| formula | theory | remark | result |
|---|---|---|---|
| one Nb atom on free-standing monolayer 1H-WSe2 with two neighbouring Se vacancies in the upper face | HSE06+rVV10 on r2SCAN+rVV10 geometries | the same calculation in r2SCAN+rVV10 missed its lab check; the top is a crossing of two electronic states | E_TS − E_free atom for penetration through the sheet -2.10 eV; relative energy of the pass-through transition state (zero: adatom on pristine sheet) -0.34 eV |
| Hf adatom on a free-standing 1T-TiS2 monolayer with a nearest-neighbour S divacancy across the layer, one vacancy in the top and one in the bottom face | rev-vdW-DF2 on r2SCAN+rVV10 geometries | the same calculation in r2SCAN+rVV10 missed its lab check; the empty opening is metastable | E_TS − E_free atom for penetration through the sheet -5.75 eV; relative energy of the pass-through transition state (zero: adatom on pristine sheet) 0.91 eV |
| single V atom on freestanding 1H-phase WS2 monolayer with both S atoms removed from each of two neighbouring columns | r2SCAN+rVV10 | this method missed its lab check | E_TS − E_free atom for penetration through the sheet -2.15 eV; formation energy of the pass-through transition state, referenced to bulk V 2.76 eV; relative energy of the pass-through transition state (zero: adatom on pristine sheet) -0.21 eV |